DFT results

| Formula | Case | Method | Remark | ¹H isotropic hyperfine coupling constant [MHz] | Smallest-magnitude principal value of the ¹H hyperfine tensor [MHz] | Intermediate-magnitude principal value of the ¹H hyperfine tensor [MHz] | ¹H hyperfine coupling tensor principal component (largest in magnitude) [MHz] |
|---|---|---|---|---|---|---|---|
| a-InGaZnO4 at a low density of 5.53 g/cm³ | H atom (neighbours Ga at 1.55 Å (which has 3 O); nearest O at 2.73 and 2.74 Å) at an O vacancy holding one H (charge 0; as H on metal; the missing O was bonded to 2 In and 1 Ga; nearest metals Ga at 1.7 Å, In at 2.6 Å, Ga at 2.9 Å, Zn at 3.2 Å and Ga at 3.5 Å) | HSE06 on r²SCAN geometries | not checked against measurements; a learned potential made the glass; it may ionize in a larger cell; this form is never the stable one in HSE06 | 11.6 | 10.5 | 11.2 | 13.1 |